Calculated properties

| Formula | Space group | System | Method | Remark | Defect formation enthalpy ΔHf [eV] |
|---|---|---|---|---|---|
| wurtzite AlN | P63mc | neutral Li interstitial, 36-atom cell, Al-rich | PBEsol | doubtful: it includes the strain energy of another functional's geometry | 3.69 |